First-principles data

We ran r2SCAN+SOC on TiZnBi (I4/mmm) and found that its theoretical band gap is 0.00 eV.
We ran HSE06 on Nb2CuCS2 (P3m1) ((11-20)-plane biaxial strain: -1.5%) and found that its theoretical band gap is 0.00 eV.
We ran PBEsol on Ba2BeN2 (I4/mmm) (+1.5% strain along [100], no Poisson relaxation) and found that its theoretical band gap is 0.74 eV.
We ran vdW-DF-cx on CaNiC (P42/mmc) and found that its theoretical band gap is 0.00 eV.
When RbYSTe (R3m) (constrained to the CsYSTe lattice) is calculated with EV93, the theoretical band gap is 1.69 eV.
When SrBi2O4 (C2/m) ((100)-plane biaxial strain: +0.75%) is calculated with HSE06+D3(BJ), the theoretical band gap is 3.72 eV.
When Heusler MnCo2Si ((110)-plane biaxial strain: +4.5%) is calculated with BLYP, the theoretical band gap is 0.00 eV. When unstrained MnCo2Si (full-Heusler, Fm-3m) is measured, the band gap is 0 eV (metallic, no gap).
When In2Al3N4Sb (Cm) is calculated with SCAN, the theoretical band gap is 0.00 eV.
When ScZr2 (I4/mmm) is calculated with HSE06, the theoretical band gap is 0.00 eV.
We ran HSE06 on Bi4O4TeSe (Cmmm) and found that its theoretical band gap is 0.75 eV.
We ran HLE17 on TaRuCu2 (I4/mmm) and found that its theoretical band gap is 0.00 eV.
We ran HSE06 on InBi3Ta4O16 (P1) and found that its theoretical band gap is 4.17 eV.